Simulation summary

PBEsol run on Pbca-HfO2 (antipolar orthorhombic polymorph), epitaxially strained to the (001) plane of the polar phase at -3% biaxial strain, in its own lowest-energy orientation (remark: not checked against measurements) finished: film energy relative to the polar orthorhombic phase (Pca2_1) film = -92.4 meV per formula unit